Computed values

r²SCAN+rVV10 predicts that TlI in R-3 has a computed energy gap of 2.22 eV. As measured, TlI (Cmcm) has a band gap of 2.8 eV.

HSE06 hybrid DFT predicts that SiAsH in I-4 has a computed energy gap of 2.33 eV.

r2SCAN meta-GGA predicts that NaBaYF6 in P-62c has a computed energy gap of 7.76 eV.

HSE06 hybrid DFT gives CdGeN2 (cadmium germanium nitride) in Pna21 a computed energy gap of 2.26 eV.

r²SCAN+U predicts that Rb3Ni3PtO8 in C2/m has a computed energy gap of 0.00 eV.

DD-r²SCANH with spin-orbit coupling predicts that BaV2O6 (barium metavanadate) in C222 has a computed energy gap of 5.62 eV.

r²SCANh gives Ac2Mg3P4 in P-6m2 a computed energy gap of 1.46 eV.

HSE06 hybrid DFT predicts that RbMnCl4 in R-3 has a computed energy gap of 2.52 eV.

r2SCAN meta-GGA predicts that barite (barium sulphate) has a computed energy gap of 7.01 eV.

DFT (PBE) gives Ruddlesden–Popper Sr3V2O7 a computed energy gap of 0.00 eV.

HSEsol predicts that Na3PSe4 (sodium tetraselenophosphate) in P-43m has a computed energy gap of 3.58 eV.

r2SCAN meta-GGA predicts that V(OH)F in Cc has a computed energy gap of 1.45 eV.